{"compound": "LiCuAl2S4", "space_group": "I-4", "method": "r2SCAN+SOC", "spin splitting of the valence band [meV]": 29, "spin splitting of the conduction band [meV]": 0.00}
{"compound": "KBe2B3O7", "space_group": "C2/c", "method": "HSE", "calculated Eg^dir [eV]": 7.56, "calculated band gap in the presence of spin-orbit coupling [eV]": 7.36}